Calculated properties

[hybrid DFT (HSE06)] GaAl3P4 (space group P-43m), Ag_{Ga}, chemically ordered alloy: d_min(Ag–P), q = +1 = 2.50 Å, off-center displacement of Ag (charge state +1) = 0.01 Å, d_min(Ag–P), q = -2 = 2.47 Å, off-center displacement of Ag (charge state -2) = 0.01 Å
[DD-RSH-CAM] zinc-blende GaP (space group F-43m), Ag on Ga's site: d_min(Ag–P), q = 0 = 2.41 Å, off-center displacement of Ag (charge state 0) = 0.05 Å, d_min(Ag–P), q = -1 = 2.41 Å, off-center displacement of Ag (charge state -1) = 0.02 Å, d_min(Ag–P), q = -2 = 2.39 Å, off-center displacement of Ag (charge state -2) = 0.04 Å